Calculated properties

At the r2SCAN+rVV10 level, initially clean α-Al2O3(0001) after 1:2 replacement of oxygen by chlorine (5.1 O nm⁻² replaced) (periodic surface cell, 1.37 nm² in area) (remark: a rebuilt layer, which a real surface needn't reach; from a provisional projection) shows an initial-state average ICOHP of the back bonds to O left unbroken, for surface Al that gains 1 added Cl neighbors of -5.25 eV and an average Al-O back-bond ICOHP after surface modification (unbroken bonds, surface Al with 1 added Cl) of -5.13 eV.

At the r2SCAN+rVV10 level, HF/a-HfO2 (coverage 15.1 nm⁻², clean starting surface) (periodic surface cell, 1.20 nm² in area) (remark: a rebuilt layer, which a real surface needn't reach; from a provisional projection; one patch of a glass that a learned potential made) shows an initial-state average ICOHP of the back bonds to O left unbroken, for surface Hf that gains 2 added F neighbors of -4.88 eV and an average Hf-O back-bond ICOHP after surface modification (unbroken bonds, surface Hf with 2 added F) of -4.49 eV.